At the AM05 level, CuPt-ordered In$_{0.5}$Ga$_{0.5}$P (R3m, rhombohedral) (at 1.5 GPa) shows a volume of 22.8 Å³/atom.

At the GGA-PBEsol level, In2Ga2AlP5 (Cm) (remark: doubtful) shows a mean electron mass of 0.11 m_e.

According to GGA-PBEsol, ordered Ta$_{0.5}$Nb$_{0.5}$ (Cmmm, orthorhombic) (+0.75% shear strain between [010] and [001]) has a mean distance to the nearest neighbour of 2.835 Å, a shortest distance from Ta to its first shell of neighbours of 2.835 Å and a longest distance from Ta to its first shell of neighbours of 2.841 Å.

According to GGA-PBEsol, PdNiGeSi (Pm, monoclinic) has a volume of 13.8 Å³/atom.

At the GGA-PBEsol level, magnesium bismuthide (Pn$\bar{3}$m, cubic) shows a density of 5.279 g/cm³, a mean distance to the nearest neighbour of 2.927 Å, a lattice constant a of 6.759 Å and a mean distance from the Mg site to its 4 nearest neighbours of 2.927 Å. As measured, Mg3Bi2 (P-3m1) has a density of 5.95 g/cm³.

At the GGA-PBE level, ordered MnSe$_{0.5}$Te$_{0.5}$ (P$\bar{6}$m2, hexagonal) (remark: not the ground state) shows a net moment of 2.10 μB/atom.

According to r²SCAN, Li2Ti2MnO7 (P21/m) has a largest spin moment on one atom of 2.810 μB.

According to GGA-PBEsol, Ti$_2$NbCN$_2$ (Imm2, orthorhombic) (on the lattice of Zr2NbCN2) has a density of states within about 0.2 eV of the Fermi level of 0.435 states/eV per atom.

According to PET-OMat-S (machine-learned potential), ordered Cd$_{0.5}$Zn$_{0.5}$S (P3m1, trigonal) (on the lattice of CdZnSe2) has an elastic constant C44 of 19.49 GPa.

At the LDA level, HfVSe$_4$ (Pc, monoclinic) shows a density of states within about 0.4 eV of the Fermi level of 0.479 states/eV per atom, a spin polarisation near the Fermi level of 61.42 % and a largest spin moment on one atom of 1.148 μB.

At the GGA-PBE level, RhIrAl$_2$ (P4/mmm, tetragonal) (remark: without LO-TO splitting) shows a top optical phonon of 410 cm-1.

According to r²SCAN+rVV10, InGa$_3$Se$_3$S (P3m1, trigonal) has a mean electron mass of 0.17 m_e.

According to rev-vdW-DF2, aluminum phosphide (P6$_3$/mmc, hexagonal) (at 2 GPa, started as P63/mmc) has a lattice constant a of 3.919 Å, a lattice constant c of 6.844 Å, a density of 2.114 g/cm³, a mean distance to the nearest neighbour of 2.263 Å and a shortest distance from Al to another atom of 2.263 Å. Experiment gives AlP (cubic, F-43m) at ambient pressure a density of 2.4 g/cm³ (300 K).

According to r²SCAN, Hf$_2$CN (Pm, monoclinic) (+3.6% shear strain between [001] and [100]) has a density of states within about 0.4 eV of the Fermi level of 0.210 states/eV per atom, an energy relative to the unstrained cell of 9.752 meV/atom and a shear stress of 7.254 GPa.

According to GGA-PBE, HfZrTi$_2$O$_8$ (I$\bar{4}$, tetragonal) has a static permittivity of 30.3.

At the GGA-PBE level, FePt2Ni (P4/mmm) (remark: doubtful) shows a density of states within about 0.2 eV of the Fermi level of 0.862 states/eV per atom and a mean Fermi velocity of 3.213 10⁵ m/s.

According to r²SCAN, Fe$_3$AlB$_6$O$_{15}$ (R3, rhombohedral) has a largest spin moment on one atom of 4.180 μB.

According to PBE+SOC, ordered InSe$_{0.25}$S$_{0.75}$ (Pm, monoclinic) (remark: doubtful: it includes the strain energy of another functional's geometry) has an energy of formation of -0.53 eV/atom.

According to optB88-vdW, Ga$_2$AlPAs$_2$ (I$\bar{4}$m2, tetragonal) has a mean electron mass of 0.06 m_e.

According to LDA, Ti$_4$Ni$_4$GeSi$_3$ (Pm, monoclinic) (+6.75% shear strain between [010] and [001]) has a theoretical band gap of 0.00 eV.

At the PET-OMAD-S (machine-learned potential) level, lanthanum copper oxysulfide (P4/nmm, tetragonal) (-1% biaxial strain in the (001) plane) shows an energy relative to the unstrained cell of 1.957 meV/atom and a mean in-plane stress, positive in tension of -1.917 GPa.

At the GGA-PBE level, a 2D form of ZrSSe shows an electron affinity of 5.29 eV.

At the GFN1-xTB (tight binding) level, CoNiSi$_4$ (R$\bar{3}$m, rhombohedral) (+3% biaxial strain in the (0001) plane) shows an energy relative to the unstrained cell of 15.54 meV/atom and a mean in-plane stress, positive in tension of 5.558 GPa.

At the GGA-PBE level, Pt$_2$TlS$_3$ (P$\bar{3}$m1, trigonal) (+1.5% biaxial strain in the (0001) plane) shows a volume of 23.5 Å³/atom.